Calculated properties

Mg₃PdZn [C2/m, monoclinic] / MS-B86bl (remark: doubtful: it includes the strain energy of another functional's geometry) / E_f -0.3 eV/atom
CdPb₃Sn₂Te₆ [Pm, monoclinic], neutral tin-site vacancy (site 1 of 2), supercell of 24 atoms / GGA-PBEsol / D(E) averaged from about 0.4 eV below to about 0.4 eV above EF 0.324 states/eV per atom
YbVO4 [I41/amd], (100) surface, 7.0 Å film / r2SCAN meta-GGA (remark: doubtful) / ionisation energy 7.4 eV
VSnS4 [Imma] / GGA-PBEsol / D(E) averaged from about 0.4 eV below to about 0.4 eV above EF 0.500 states/eV per atom / spin polarization ratio near the Fermi energy 27.55 % / maximum local spin moment 0.660 Bohr magnetons
chalcopyrite BCuSe₂, zinc substituting for copper, 1/10 substitution / r2SCAN+rVV10 / calculated widest band gap in the vicinity of the Fermi level 1.603 eV / calculated occupied-unoccupied gap 0.000 eV
CdMgSSe(010) slab [Pm, monoclinic], film thickness 18.7 Å / DFT-LDA / electron affinity 4.4 eV
As₄Ga₅InN₂ [Pm, monoclinic], bismuth substituting for arsenic (site 3 of 4), 1/8 substitution / r2SCAN meta-GGA / a 6.707 Å / lattice constant b 3.781 Å / length of lattice vector c 9.404 Å / average bond length at the dopant site (4 nearest neighbors) 2.642 Å / relative variation of the volume per atom 3.147 %
PtSe₈SnZr₂ [P3m1, trigonal], neutral selenium-site vacancy (site 8 of 8), supercell of 36 atoms / r2SCAN+D3(BJ) / average outward displacement of the defect's nearest neighbors -0.001 Å / largest atomic shift in the host crystal 0.088 Å
AlInSc(112̄0) slab [P6̄m2, hexagonal], film thickness 9.3 Å / r2SCAN meta-GGA (remark: doubtful) / D(E) averaged from about 0.2 eV below to about 0.2 eV above EF 0.574 states/eV per atom
AgCo₄Nb [F4̄3m, cubic], neutral hydrogen at an interstitial site, 24-atom supercell, referenced to the pure elements / TM (remark: doubtful: it includes the strain energy of another functional's geometry) / E_f 0.3 eV
Zr4NbC4 [I4/m] / GGA-PBEsol / C33 403.4 GPa / C44 112.2 GPa / Poisson's ratio (Voigt–Reuss–Hill average) 0.230 / longitudinal sound velocity vl (polycrystalline) 7.510 km/s / transverse elastic wave velocity in the polycrystal 4.447 km/s / Debye temperature from elastic constants 612.5 K
AgF₄Pd(100) slab [C2/m, monoclinic], film thickness 7.1 Å / GGA-PBEsol / avg. NN distance rNN 2.049 Å / separation of the film's two opposite outermost atomic planes 6.157 Å / minimum nearest-neighbour distance 1.965 Å
SnTe₂Zn [P6₃mc, hexagonal], isolated sheet, 2-layer-thick film / rVV10 (remark: doubtful) / electron affinity 5.3 eV
AlSiTa₄ [P4/mcc, tetragonal], neutral silicon-site vacancy, supercell of 24 atoms / HSE06 hybrid DFT / D(E) averaged from about 0.4 eV below to about 0.4 eV above EF 0.463 states/eV per atom
rocksalt MgO, rhodium substituting for magnesium, 1/27 substitution / SevenNet-0 (machine-learned potential) (remark: doubtful) / substitution energy E_sub 5.1 eV
CrRh₅(101̄0) slab [P6̄2m, hexagonal], film thickness 4.0 Å / r2SCAN meta-GGA / avg. NN distance rNN 2.515 Å / separation of the film's two opposite outermost atomic planes 2.501 Å / minimum nearest-neighbour distance 2.480 Å
ordered AlP₀.₅As₀.₅(110) slab [I4̄2d, tetragonal], film thickness 5.9 Å / HISS / calculated lowest direct band-gap energy E_dir 1.233 eV
AuInSr(100) slab [Pnma, orthorhombic], film thickness 15.3 Å / GGA-PBEsol / WF 3.8 eV
Hf2W2C3Si [P63/mmc] / MS-B86bl (remark: doubtful: it includes the strain energy of another functional's geometry) / E_f -0.3 eV/atom
SbSeCl [R-3m], sheet, 5 layers / r2SCAN+D4 (remark: doubtful) / electron affinity 5.4 eV
Hf6CN2 [P-31m] / r2SCAN meta-GGA / a 5.610 Å / length of lattice vector c 5.212 Å
SbTh, (110)-oriented film, approx. thickness 11 Å, Ce instead of the outermost Th / GGA-PBEsol / WF 3.7 eV
ordered Si₀.₅Ge₀.₃₇₅Sn₀.₁₂₅ [Cmm2, orthorhombic], neutral tin-site vacancy, supercell of 32 atoms / rev-vdW-DF2 / calculated occupied-unoccupied gap 0.000 eV
AcHO₂(010) slab [P2₁/m, monoclinic], film thickness 12.2 Å / DFT-LDA (remark: doubtful: it includes the strain energy of another functional's geometry) / surface energy σ 0.8 J/m2
delta-Al₃Ni₂, lithium substituting for aluminum (6-fold site), 1/18 substitution / r2SCAN+rVV10 / D(E) averaged from about 0.4 eV below to about 0.4 eV above EF 0.302 states/eV per atom
CdHg3Zn4S8 [P3m1], neutral Hg vacancy (site 1 of 3), 48-atom cell, from the pure elements / GGA-PBEsol / E_f 2.1 eV
Al₂AsIn₄N₅ [Cm, monoclinic], gallium substituting for aluminum (4-fold site), 1/6 substitution / GGA-PBEsol / D(E) averaged from about 0.4 eV below to about 0.4 eV above EF 0.076 states/eV per atom
Al₅CoNi₂Ru₂ [P4/mmm, tetragonal], iron substituting for ruthenium, 1/8 substitution / GGA-PBEsol (remark: doubtful) / substitution energy E_sub 0.7 eV
Ba2BiTaO6 [C2/m], Ge substituting for Ta, 1 in 4 / GGA-PBEsol / substitution energy E_sub 5.8 eV
Al2GeS [I-42d], (110) surface, 3.9 Å film / DFT-LDA / electron affinity 3.9 eV
Nb6Mo5Al [C2/m], Zr substituting for Nb (next to 2 Al, 6 Mo and 6 Nb), 1 in 12 / r2SCAN+SOC (remark: doubtful: it includes the strain energy of another functional's geometry) / substitution energy E_sub 0.3 eV
La₄NiPd₂Pt [Pmm2, orthorhombic] / SOGGA / D(E) averaged from about 0.4 eV below to about 0.4 eV above EF 0.752 states/eV per atom / mixing enthalpy with respect to Pmm2 La₄PtPd₃ and Pmm2 La₄PtNi₃ 6.629 meV atom⁻¹